Formula, Symmetry, Case, Functional, Remark, Formation energy [eV atom⁻¹]
Mn₃GaVSe₈, "R3m, No. 160", -, r²SCAN, doubtful: it includes the strain energy of another functional's geometry, -0.69
InScN₂, "P3̄m1, No. 164", P-3m1 order with 25% unlike pairs, LDA, doubtful: it includes the strain energy of another functional's geometry, -1.31
Ta₂HfS₂Se₄, "P3m1, No. 156", -, r2SCAN+rVV10, -, -1.15
Mo₄Ag₃, "Fmmm, No. 69", -, MACE-MPA-0 (machine-learned potential), -, 0.43
HgZn₂S₂Te, "P3m1, No. 156", -, r²SCAN, -, -0.54
MnBSn, "P2₁/m, No. 11", -, r2SCAN+rVV10, doubtful: it includes the strain energy of another functional's geometry, 0.38
CdZnSSe, "R3m, No. 160", -, GGA-PBEsol, -, -0.65
Nb5CN4, R-3m, -, SevenNet-0 (machine-learned potential), -, -0.85